DFT results

HfMnNb$_{2}$ (space group Immm, orthorhombic) was studied in PBEsol, where its density of states N(E) averaged over approximately E$_{F}$ ± 0.2 eV equals 0.807 states/eV per atom, its average electron speed at the Fermi level equals 4.028 10⁵ m/s, its G$_{Hill}$ equals 60.50 GPa, its VRH-averaged elastic modulus E equals 163.1 GPa, its Poisson's ratio (Hill) equals 0.348 and its v$_{L}$ (polycrystal) equals 4.951 km s⁻¹.
NaRbS (space group F$\bar{4}$3m, cubic) was studied in r²SCAN, where its second-order elastic constant C$_{11}$ equals 37.82 GPa, its second-order elastic constant C$_{12}$ equals 13.20 GPa and its second-order elastic constant C$_{44}$ equals -3.65 GPa.